First-principles data

Hf2Pd5Pt5 (C2/m) was studied in r2SCAN, where its states at Fermi level with spin-orbit coupling equals 0.63 per eV per atom. BiMgO(AsO4) (P-1) was studied in r2SCAN, where its elastic constant (C45) equals 23.3 GPa, its elastic constant (C46) equals 0.4 GPa and its elastic constant (C56) equals 7.4 GPa. Within r²SCAN+U, Ba4SrFe3O12 (Im-3m) is found to have a volume of 13.7 Å³ per atom. Co2NiRh5 (I4/mmm) was studied in r2SCAN, where its quadrupole coupling size (Ni) equals 3.51 MHz and its highest NQR line (Ni) equals 1.75 MHz. Within r2SCAN, Cs2HoNp3O12 (R-3m) is found to have a formation energy of -2.97 eV per atom. BaCaMgSn2 (I-4m2) was studied in r2SCAN, where its colour CIELAB (L*) equals 73, its colour CIELAB (a*) equals -1, its colour CIELAB (b*) equals 1 and its colour CIELAB (C*) equals 1. C14H16N6O2 (Cc) was studied in r²SCAN+rVV10, where its nearest neighbours (H–N) equals 1.03 Å, its nearest neighbours (H–O) equals 1.03 Å, its nearest neighbours (C–H) equals 1.08 Å, its nearest neighbours (C–O) equals 1.23 Å and its nearest neighbours (C–N) equals 1.29 Å. Mn5Rh6Ge (Immm) was studied in r2SCAN, where its net magnetic moment equals 0.00 μB per atom.